Calculated properties

Compound & Symmetry & System & Functional & Result \\
\hline
monoclinic GeSi$_3$O$_8$ & #5 & biaxially strained by -2% in the (001) plane & SevenNet-l3i5 (machine-learned potential) & strain-induced change in total energy 2.183 meV atom⁻¹; mean in-plane normal stress in the tension-positive convention -1.161 GPa \\
A-type yttrium oxide & - & biaxially strained by +2% in the (10$\bar{1}$0) plane & DFT-PBEsol & strain-induced change in total energy 4.162 meV atom⁻¹; mean in-plane normal stress in the tension-positive convention 2.589 GPa \\
cubic Fe$_7$Ni & #229 & biaxially strained by +0.8% in the (111) plane & CHGNet 0.3.0 (machine-learned potential) & strain-induced change in total energy 1.068 meV atom⁻¹; mean in-plane normal stress in the tension-positive convention 1.635 GPa \\
monoclinic In$_2$GaAl$_3$N$_6$ & #8 & -2.4% axial strain in the [100] direction & DFT-PBEsol & strain-induced change in total energy 5.263 meV atom⁻¹; uniaxial tensile stress (negative in compression) -5.651 GPa \\
orthorhombic BaAg$_2$SnSe$_4$ & #23 & +3% axial strain in the [001] direction & MACE-MPA-0+D3(BJ) (machine-learned potential) & strain-induced change in total energy 2.319 meV atom⁻¹; uniaxial tensile stress (negative in compression) 0.908 GPa \\
brookite TiO2 & Pbca & -1.2% biaxial strain in the (001) plane & DFT (LDA) & strain-induced change in total energy 2.946 meV atom⁻¹; mean in-plane normal stress in the tension-positive convention -3.791 GPa \\
HfTa2NbC4 & Cm & -0.75% biaxial strain in the (001) plane & PET-MAD-S 1.6 (machine-learned potential) & strain-induced change in total energy 2.136 meV atom⁻¹; mean in-plane normal stress in the tension-positive convention -3.994 GPa \\
HfO2 & P42/nmc & -0.8% uniaxial strain along [100] & MACE-MPA-0 (machine-learned potential) & strain-induced change in total energy 0.421 meV atom⁻¹; uniaxial tensile stress (negative in compression) -1.529 GPa \\
Cd2PI & R3m & +1% uniaxial strain along [1-100] & PET-OMat-S (machine-learned potential) & strain-induced change in total energy 0.438 meV atom⁻¹; uniaxial tensile stress (negative in compression) 0.418 GPa \\
monoclinic Hf$_2$ZrTiSi$_4$ & #6 & +1.6% (010) biaxial strain, out-of-plane dimension fixed & PET-OMAD-S (machine-learned potential) & strain-induced change in total energy 8.289 meV atom⁻¹; mean in-plane normal stress in the tension-positive convention 4.891 GPa \\
SnGeO$_2$ & - & 2D sheet, uniaxial strain of -1.2% parallel to the shortest primitive vector & DFT-PBE & strain-induced change in total energy 0.614 meV atom⁻¹; uniaxial membrane stress (negative in compression) -0.359 N/m \\
monoclinic Cu$_2$CdSnO$_4$ & #12 & biaxially strained by -3.6% in the (100) plane & DFT-PBEsol & strain-induced change in total energy 21.45 meV atom⁻¹; mean in-plane normal stress in the tension-positive convention -6.981 GPa \\
orthorhombic GeZrO$_4$ & #65 & -1% axial strain in the [010] direction & PET-MAD-S 1.6 (machine-learned potential) & strain-induced change in total energy 1.626 meV atom⁻¹; uniaxial tensile stress (negative in compression) -4.836 GPa \\
HfSe2 & - & sheet, +1% biaxial strain in its plane & BLYP & strain-induced change in total energy 2.385 meV atom⁻¹; avg. in-plane σ$_{2D}$ (tension > 0) 0.970 N/m \\
orthorhombic FePtPdNi & #25 & +3.6% (001) biaxial strain, out-of-plane dimension fixed & EAM (force field) & strain-induced change in total energy 37.41 meV atom⁻¹; mean in-plane normal stress in the tension-positive convention 12.06 GPa \\
monoclinic Mg$_2$GeSiN$_4$ & #7 & -2% axial strain in the [100] direction & PET-OMAD-S (machine-learned potential) & strain-induced change in total energy 3.349 meV atom⁻¹; uniaxial tensile stress (negative in compression) -4.689 GPa \\
rhombohedral Zn$_7$Se$_2$Te$_5$ & #160 & biaxially strained by -2.4% in the (0001) plane & PET-OMat-S (machine-learned potential) & strain-induced change in total energy 10.19 meV atom⁻¹; mean in-plane normal stress in the tension-positive convention -2.517 GPa \\
hexagonal GeSiC$_2$ & #187 & biaxially strained by +0.75% in the (0001) plane & PBE+D3(BJ) & strain-induced change in total energy 3.066 meV atom⁻¹; mean in-plane normal stress in the tension-positive convention 4.516 GPa \\
orthorhombic NbWO$_4$ & #65 & -2.4% (100) biaxial strain, out-of-plane dimension fixed & PET-MAD-S 1.6 (machine-learned potential) & strain-induced change in total energy 27.91 meV atom⁻¹; mean in-plane normal stress in the tension-positive convention -17.91 GPa \\
monoclinic Hg$_4$Zn$_4$S$_5$Se$_3$ & #8 & uniaxial ε_[100] = +3%, ε$_⊥$ = 0 & MACE-MPA-0 (machine-learned potential) & strain-induced change in total energy 6.039 meV atom⁻¹; uniaxial tensile stress (negative in compression) 2.553 GPa \\
trigonal InVC$_2$ & #156 & uniaxial ε_[0001] = +2%, ε$_⊥$ = 0 & PET-MAD-S 1.6 (machine-learned potential) & strain-induced change in total energy 3.363 meV atom⁻¹; uniaxial tensile stress (negative in compression) 3.903 GPa \\
ferroelectric orthorhombic zirconia & - & +2.4% axial strain in the [100] direction & MACE-MPA-0 (machine-learned potential) & strain-induced change in total energy 5.187 meV atom⁻¹; uniaxial tensile stress (negative in compression) 5.566 GPa \\
monoclinic InGa$_3$N$_4$ & #8 & +1% (100) biaxial strain, out-of-plane dimension fixed & GFN1-xTB (tight binding) & strain-induced change in total energy 1.880 meV atom⁻¹; mean in-plane normal stress in the tension-positive convention 2.094 GPa \\
rhombohedral Sn$_2$Si$_3$Ge$_5$ & #160 & -0.75% axial strain in the [0001] direction & PET-OMAD-S (machine-learned potential) & strain-induced change in total energy 0.410 meV atom⁻¹; uniaxial tensile stress (negative in compression) -0.744 GPa \\
In5P3As2 & I-4m2 & -0.5% uniaxial strain along [100] & DFT-PBE & strain-induced change in total energy 0.166 meV atom⁻¹; uniaxial tensile stress (negative in compression) -0.380 GPa \\
monoclinic In$_6$AlAs$_7$ & #8 & -0.8% axial strain in the [100] direction & MACE-MPA-0 (machine-learned potential) & strain-induced change in total energy 0.206 meV atom⁻¹; uniaxial tensile stress (negative in compression) -0.284 GPa \\
8H-zinc sulfide & #186 & biaxially strained by -1.2% in the (0001) plane & Stillinger-Weber (force field) & strain-induced change in total energy 2.080 meV atom⁻¹; mean in-plane normal stress in the tension-positive convention -1.530 GPa \\
tetragonal Y$_3$Si$_6$N$_{11}$ & #100 & biaxially strained by -2.25% in the (110) plane & PET-MAD-S 1.6 (machine-learned potential) & strain-induced change in total energy 13.79 meV atom⁻¹; mean in-plane normal stress in the tension-positive convention -8.435 GPa \\
orthorhombic HfZrTi$_2$Ge$_4$Si$_4$ & #21 & +1.5% axial strain in the [010] direction & CHGNet 0.3.0 (machine-learned potential) & strain-induced change in total energy 1.356 meV atom⁻¹; uniaxial tensile stress (negative in compression) 1.721 GPa \\
bismuth sulfide & - & 2D sheet, both in-plane lattice constants changed by +3.6% & SevenNet-0 (machine-learned potential) & strain-induced change in total energy 17.00 meV atom⁻¹; avg. in-plane σ$_{2D}$ (tension > 0) 2.514 N/m \\
gallium telluride & - & 2D sheet, both in-plane lattice constants changed by -1% & PET-MAD-S 1.6 (machine-learned potential) & strain-induced change in total energy 1.735 meV atom⁻¹; avg. in-plane σ$_{2D}$ (tension > 0) -0.789 N/m \\
orthorhombic IrNiGe$_2$ & #31 & biaxially strained by -0.5% in the (001) plane & PET-OMat-S (machine-learned potential) & strain-induced change in total energy 0.560 meV atom⁻¹; mean in-plane normal stress in the tension-positive convention -1.185 GPa \\